Within r²SCAN, ZnMn3Cr8S16 (R3m) (at 600 K) is found to have a phonon frequency below which 50% of the heat is carried for a grain size of 100 nm of 72 cm⁻¹ and a phonon frequency below which 90% of the heat is carried for a grain size of 100 nm of 171 cm⁻¹.
MgFeCr4O8 (Cm, No. 8) (T = 300 K) was studied in r²SCAN+U, where its phonon frequency below which 50% of the heat is carried for a grain size of 100 nm equals 105 cm⁻¹ and its phonon frequency below which 90% of the heat is carried for a grain size of 100 nm equals 316 cm⁻¹.
InTeBr (P21/c, No. 14) (T = 300 K) was studied in r²SCAN+rVV10, where its phonon frequency below which 50% of the heat is carried for a grain size of 100 nm equals 26 cm⁻¹ and its phonon frequency below which 90% of the heat is carried for a grain size of 100 nm equals 69 cm⁻¹.
ScSeS (P-1, No. 2) (T = 600 K) was studied in r²SCAN, where its phonon frequency below which 50% of the heat is carried for a grain size of 100 nm equals 67 cm⁻¹ and its phonon frequency below which 90% of the heat is carried for a grain size of 100 nm equals 241 cm⁻¹.